First-principles data

| formula | symmetry | functional | E_form [eV atom⁻¹] |
|---|---|---|---|
| As3PS6 | P1 | r²SCAN+D4 | -0.17 |
| CuKO₂ | Cmcm, No. 63 | r²SCAN+rVV10 | -1.18 |
| MoO₆W | Pc, No. 7 | r²SCAN+rVV10 | -2.20 |
| BiBr₆Sc | R3, No. 146 | r²SCAN+rVV10 | -1.38 |
| HgInNb₆ | I4/mmm, No. 139 | r2SCAN meta-GGA | -0.01 |
| Ca₂MgSn₂Sr | Pmm2, No. 25 | r2SCAN meta-GGA | -0.68 |
| BrHSi | Pmmn, No. 59 | r²SCAN+D4 | -0.34 |
| HgTe₃Y₄ | Cmmm, No. 65 | r²SCAN+rVV10 | -1.35 |